| crystal | space group | case | experiment | method | remark | result |
|---|---|---|---|---|---|---|
| CsLiSe | P4/nmm, #129 | - | - | LDA | - | V/N 26.6 Å³/atom |
| BaCrF6 | R-3m | +1% biaxial strain in the (0001) plane, other dimensions held | - | MVS | - | total magnetic moment per atom 0.25 μB/atom |
| Os | P63/mmc | - | bulk modulus = 389 GPa (hcp, powder, 298 K, isothermal, third-order Birch-Murnaghan fit, quasi-hydrostatic, X-ray diffraction) | r²SCAN | - | bulk modulus K 437 GPa |
| Hg₄Mg₂S₅Se | Cm, #8 | - | - | PBEsol | doubtful: it relaxed to a cell whose proportions differ from the given one's by over 8% | aggregate compressional wave velocity V_P 3.598 km/s; transverse sound velocity v_t of the polycrystalline aggregate 1.623 km/s; elastic Debye temperature θ_D 186.6 K |